At the DFT (PBE) level, SnGe₂Te₃ (space group Cm) shows a shortest nearest-neighbor distance of 2.848 Å. At the DFT (PBEsol) level, ordered RuGe₀.₅Si₀.₅ (space group P2₁) shows a shortest nearest-neighbor distance of 2.394 Å. According to DFT (PBEsol), KVSe₂ (space group C2/c) has a shortest nearest-neighbor distance of 2.351 Å. At the DFT (PBE) level, beta-TaNO (space group P2₁/c) shows a shortest nearest-neighbor distance of 2.019 Å.